Crystal & Symmetry & Case & Theory & Remark & Result \\
\hline
orthorhombic Rh$_{3}$Ru & Pmmm & - & DFT-r2SCAN & - & cell volume per atom 13.7 Å³/atom \\
monoclinic SnZrSe$_{2}$Te$_{2}$ & Pm & - & rev-vdW-DF2 & - & density of electronic states g(E) within roughly 0.4 eV on either side of the Fermi level 0.370 states/eV per atom \\
hexagonal PtBaSb & P$\bar{6}$m2 & - & BLYP & - & cell volume per atom 32.2 Å³/atom \\
trigonal La$_{3}$Sb$_{2}$S & P$\bar{3}$m1 & - & MACE-MPA-0 (machine-learned potential) & - & minimum optical phonon frequency ω$_{min}$ at the Γ point (imaginary modes negative) 65.73 cm-1 \\
Mg8SeSTe6 & #6 & +2% uniaxial strain parallel to [010] & DFT-HSE06 & without LO-TO splitting & highest-frequency Γ mode without LO–TO splitting 311 cm-1 \\
cubic Cd$_{4}$SiGeO$_{8}$ & F$\bar{4}$3m & - & MACE-MPA-0 (machine-learned potential) & - & minimum optical phonon frequency ω$_{min}$ at the Γ point (imaginary modes negative) 54.86 cm-1 \\
rhombohedral GaNiAuBa & R3m & - & DFT-r2SCAN & - & density of electronic states g(E) within roughly 0.2 eV on either side of the Fermi level 0.756 states/eV per atom; Fermi-surface average of v$_{F}$ 3.806 10⁵ m/s; directionally averaged bare plasma frequency 4.043 eV; intraband plasma energy for polarisation parallel to the basal plane 4.667 eV; ω$_{p}$ ∥ c 2.341 eV; bulk resistivity × MFP, directional mean 14.17 10⁻¹⁶ Ω m² \\
monoclinic AlIn$_{3}$N$_{3}$P & Cm & - & DFT-PBEsol & - & minimum optical phonon frequency ω$_{min}$ at the Γ point (imaginary modes negative) 98.97 cm-1 \\
rhombohedral LuC$_{3}$O$_{6}$H$_{3}$ & R3m & - & DFT (LDA) & - & theoretical E$_{g}$ (direct) 3.584 eV \\
tetragonal CuRhZrSi$_{2}$ & I$\bar{4}$m2 & - & PET-OMat-S (machine-learned potential) & - & G$_{H}$ 61.95 GPa; polycrystalline Young's modulus (Hill) 164.9 GPa; C$_{11}$ 206.7 GPa; C$_{12}$ 130.0 GPa; C$_{13}$ 134.6 GPa; C$_{33}$ 269.7 GPa \\
tetragonal Li$_{2}$KRbSe$_{2}$ & P4mm & -3% biaxial strain in the (110) plane & DFT (LDA) & - & minimum optical phonon frequency ω$_{min}$ at the Γ point (imaginary modes negative) 79.33 cm-1; average ε$_{∞}$ 4.315; static refractive index n(0) averaged over directions 2.077 \\
NaRhF6 & R-3 & -0.8% biaxial strain in the (0001) plane & SevenNet-0 (machine-learned potential) & doubtful: it relaxed to a cell whose proportions differ from the given one's by over 8% & minimum optical phonon frequency ω$_{min}$ at the Γ point (imaginary modes negative) 40.52 cm-1 \\
orthorhombic Sc$_{2}$SrO$_{4}$ & Pnma & - & DFT-HSE06 & - & theoretical band gap 5.17 eV \\
tetragonal AlZn$_{2}$CuS$_{4}$ & I$\bar{4}$ & - & DFT-PBEsol & - & hole effective mass (harmonic mean over directions) 0.534 m₀; G$_{H}$ 35.25 GPa; polycrystalline Young's modulus (Hill) 92.86 GPa; C$_{11}$ 113.6 GPa; C$_{12}$ 70.77 GPa \\
LaHfNbO6 & P-31c & - & r2SCAN-L & - & theoretical band gap 3.92 eV \\
rhombohedral Cd$_{3}$MgS$_{2}$Se$_{2}$ & R3m & +2% biaxial strain in the (0001) plane, other dimensions held & DFT-r2SCAN & without LO-TO splitting & highest-frequency Γ mode without LO–TO splitting 289 cm-1 \\